DFT results

[DFT (r2SCAN)] non-crystalline InGaZnO₄, O atom (bonded to 4 Zn; 3.00 Å from the defect) at an O vacancy (charge 0; the missing O was bonded to 2 In, 1 Ga and 1 Zn; nearest metals In at 1.9 Å, Zn at 2.0 Å, Ga at 2.0 Å, In at 2.1 Å and Zn at 3.3 Å) (remark: such values missed their lab check; a learned potential made the glass): ¹⁷O QCC (C_Q) = 2.52 MHz, EFG asymmetry parameter η = 0.87